First-principles data

formula & case & functional & remark & defect formation energy, E$_F$ set by the metal electrode, μ from the total energy of the O$_2$ molecule [eV] & scavenging energy of this site's O into the electrode onto an inner N site, the displaced N moving towards or into the interface (negative if favorable) [eV] & energy to transfer this site's O onto an already vacant N site of the electrode (negative if energetically favourable) [eV] & interface segregation energy of O from this site, nearer interface (negative if favourable) [eV] \\
\hline
an O vacancy in a stack of monoclinic HfO2(010) between TiN(001) electrodes with 7.5 more O per nm² & 1.6 Å from the electrode's outer plane at interface 1, at a site bonded to 1 Hf + 1 Ti, 9.4×10¹³ per cm² & DFT-r2SCAN & one site in one model; only metastable here; not checked against measurements & 3.84 & 3.14 & -1.34 & 1.53 \\